Computed values

[r2SCAN+rVV10] RhLa₅Te₄ [R3̄m]: volume = 32 Å³/atom
[r2SCAN+rVV10] stannite HgCu₂GeTe₄: volume = 28 Å³/atom